crystal & space group & system & theory & result \\
\hline
dinickel boride & No. 140 & (001)-plane biaxial strain: -1% & HSE06 & density of states within about 0.2 eV of the Fermi energy 0.359 states/eV per atom; strain energy per atom 2.625 meV/atom; average in-plane stress (tensile positive) -5.284 GPa \\
HInSe$_{2}$ & No. 160 & - & AM05 & calculated smallest direct gap 1.246 eV \\